DFT results

## (122)-oriented FeCo2B surface [#62]
r2SCAN results
surface energy: 2.8 J/m²

## FeB-type HfSi [Pnma]
PBEsol results
net magnetic moment: 0.0 μB per atom